Computed values

Q: What does r²SCAN+rVV10 give for (cyclopentadienyl)tris(dimethylamido)hafnium adsorbed on a full inhibitor layer of ethanethiol (bound by EtSH → C2H5S* + ½ H2; 6.1 per nm²) on bare W(110) (1.48 nm² cell)?
A: The nearest-neighbour distance from the molecule's N to inhibitor H is 2.64 Å, the z-position of the precursor Hf relative to the top heavy atom of the undisturbed layer is 3.6 Å and the q_Bader of the adsorbed molecule is 0.01 e.

Task: estimate the r²SCAN+rVV10 result for tetrakis(dimethylamido)hafnium adsorbed on a full inhibitor layer of butylamine (bound by BuNH2 + OH* → C4H10N* + H2O; 4.2 per nm²) on amorphous HfO2 surface with an OH density of 6.7 nm⁻² (1.19 nm² cell) (remark: one patch of a glass that a learned potential made).
Answer: nearest-neighbour distance from the molecule's N to inhibitor H 2.50 Å, z-position of the precursor Hf relative to the top heavy atom of the undisturbed layer 1.4 Å and q_Bader of the adsorbed molecule 0.02 e